First-principles data

At the HSE06 level, interstitial Cd in wurtzite CdTe in P63mc (remark: further charges may be stable) shows a transition level above valence band (+2/+1) of 0.85 eV, a transition level below conduction band (+2/+1) of 0.77 eV, a transition level above valence band (+1/0) of 1.26 eV and a transition level below conduction band (+1/0) of 0.35 eV. According to r2SCAN, the (10-10) surface of Zr3O in #167 (top layer Zr3O, then Zr3O) has an outer atoms move out from slab middle (O) of -0.09 Å. At the HSE06 level, F on Te's site in Cu2GaAlTe4 in I-4 (remark: further charges may be stable) shows a transition level above valence band (+1/-1) of 0.69 eV and a transition level below conduction band (+1/-1) of 0.90 eV. According to r2SCAN with HSE06 band edges, N vacancy in GaAl3N4 in Pm (site 1a at 0.88 0 0.34) (remark: further charges may be stable) has a zero phonon line (hole capture at charge 0) of 3.90 eV, a relaxation energy (hole capture at charge 0) of 0.78 eV, a mean phonon energy (hole capture at charge 0) of 63 meV, a lower bound on the Huang Rhys factor (hole capture at charge 0) of 12.5, a classical barrier to nonradiative capture (hole capture at charge 0) of 3.10 eV and an emission peak if radiative (hole capture at charge 0) of 3.12 eV.